Calculated properties

compound & case & method & remark & result \\
\hline
amorphous La2Si2O7 & Y on La's site, mean over sites, Fermi level at the valence band's top, against hcp Y and double hcp La & DFT (r2SCAN) & the same calculation in HSE06 failed its lab check; a learned potential made the glass & ΔE_f (charge state +1) -0.32 eV; ΔE_f (charge state 0) -0.15 eV; ΔE_f (charge state -1) 4.29 eV \\
glassy In40O60 & vanadium on the indium site, mean over sites, Fermi level at the valence band's top, against bcc V and tetragonal In & DFT (r2SCAN) & the same calculation in HSE06 failed its lab check; a learned potential made the glass & ΔE_f (charge state +2) -5.32 eV; ΔE_f (charge state +1) -3.81 eV; ΔE_f (charge state 0) -1.55 eV \\
glassy Al42.86O42.86N14.29 & interstitial hydrogen atom (H_i), mean over sites, Fermi level at the valence band's top, against H2 molecules & hybrid DFT (HSE06) & this method failed its lab check in oxides; a learned potential made the glass; the carrier often lies away from the defect & ΔE_f (charge state 0) 2.01 eV \\
glassy Zr18.18Al18.18O63.64 & nitrogen on the oxygen site (NO), mean over sites, Fermi level at the valence band's top, against N2 molecules and O2 molecules & hybrid DFT (HSE06) & this method failed its lab check; a learned potential made the glass & ΔE_f (charge state +1) 3.01 eV; ΔE_f (charge state 0) 5.44 eV; ΔE_f (charge state -1) 7.34 eV \\
glassy Hf16.67Si16.67O66.67 & phosphorus on the silicon site (PSi), mean over sites, Fermi level at the valence band's top, against black P and Si & DFT (r2SCAN) & the same calculation in HSE06 failed its lab check; a learned potential made the glass & ΔE_f (charge state +1) -0.32 eV; ΔE_f (charge state 0) 3.94 eV; ΔE_f (charge state -1) 6.40 eV \\
amorphous Sc2O3 & Br on O's site, mean over sites, Fermi level at the valence band's top, against solid Br2 and O2 molecules & DFT (r2SCAN) & the same calculation in HSE06 failed its lab check; a learned potential made the glass & ΔE_f (charge state +1) 1.29 eV; ΔE_f (charge state 0) 5.10 eV; ΔE_f (charge state -1) 9.26 eV \\
amorphous SnO2 & O vacancy, mean over sites, Fermi level at the valence band's top, against O2 molecules & DFT (r2SCAN) & the same calculation in HSE06 failed its lab check; a learned potential made the glass & ΔE_f (charge state +2) -0.71 eV; ΔE_f (charge state 0) 2.71 eV \\
glassy Al40O60 & germanium on the aluminum site (GeAl), mean over sites, Fermi level at the valence band's top, against Ge and fcc Al & DFT (r2SCAN) & the same calculation in HSE06 failed its lab check; a learned potential made the glass & ΔE_f (charge state +1) 2.72 eV; ΔE_f (charge state 0) 5.63 eV; ΔE_f (charge state -1) 7.83 eV \\
glassy Ta28.57O71.43 & interstitial zinc atom (Zn_i), mean over sites, Fermi level at the valence band's top, against hcp Zn & DFT (r2SCAN) & the same calculation in HSE06 failed its lab check; a learned potential made the glass & ΔE_f (charge state +2) -5.54 eV; ΔE_f (charge state +1) -1.89 eV; ΔE_f (charge state 0) 1.30 eV \\
glassy Si36.36O45.45N18.18 & zirconium on the silicon site (ZrSi), mean over sites, Fermi level at the valence band's top, against ω-Zr and Si & DFT (r2SCAN) & the same calculation in HSE06 failed its lab check in oxides; a learned potential made the glass & ΔE_f (charge state +1) -0.01 eV; ΔE_f (charge state 0) -0.28 eV; ΔE_f (charge state -1) 3.53 eV \\
glassy Al50N50 & iron on the aluminum site (FeAl), mean over sites, Fermi level at the valence band's top, against bcc Fe and fcc Al & DFT (r2SCAN) & the same calculation in HSE06 failed its lab check in oxides; a learned potential made the glass & ΔE_f (charge state +1) 2.89 eV; ΔE_f (charge state 0) 3.21 eV; ΔE_f (charge state -1) 4.92 eV; ΔE_f (charge state -2) 7.80 eV \\
glassy Si42.86N57.14 & fluorine on the nitrogen site (FN), mean over sites, Fermi level at the valence band's top, against F2 molecules and N2 molecules & DFT (r2SCAN) & the same calculation in HSE06 failed its lab check in oxides; a learned potential made the glass; a lower structure may be missing & ΔE_f (charge state +2) -1.54 eV; ΔE_f (charge state +1) -0.59 eV; ΔE_f (charge state 0) -0.61 eV; ΔE_f (charge state -1) 1.60 eV \\
amorphous SrTiO3 & H on O's site, mean over sites, Fermi level at the valence band's top, against H2 molecules and O2 molecules & hybrid DFT (HSE06) & this method failed its lab check; a learned potential made the glass & ΔE_f (charge state +1) 0.72 eV; ΔE_f (charge state 0) 4.64 eV \\
amorphous O-In-Ga-Zn (14.3 at.% In, 14.3 at.% Ga and 14.3 at.% Zn, balance O) & O-site Si (Si$_\text{O}$), average over sites, Fermi level at the valence band maximum, with elemental Si and the O$_{2}$ molecule as reference states & DFT (r2SCAN) & the same calculation in HSE06 failed its lab check; a learned potential made the glass; only 2 of 6 sites gave a value & ΔE_f (charge state 0) 3.37 eV \\
glassy Te33.33O66.67 & titanium on the tellurium site (TiTe), mean over sites, Fermi level at the valence band's top, against ω-Ti and trigonal Te & DFT (r2SCAN) & the same calculation in HSE06 failed its lab check; a learned potential made the glass & ΔE_f (charge state +1) -6.76 eV; ΔE_f (charge state 0) -6.43 eV; ΔE_f (charge state -1) -3.94 eV; ΔE_f (charge state -2) -2.20 eV \\
glassy Hf18.18Si18.18O45.45N18.18 & titanium on the hafnium site (TiHf), mean over sites, Fermi level at the valence band's top, against ω-Ti and hcp Hf & DFT (r2SCAN) & the same calculation in HSE06 failed its lab check in oxides; a learned potential made the glass & ΔE_f (charge state +1) 1.42 eV; ΔE_f (charge state 0) 1.42 eV; ΔE_f (charge state -1) 3.89 eV; ΔE_f (charge state -2) 7.20 eV \\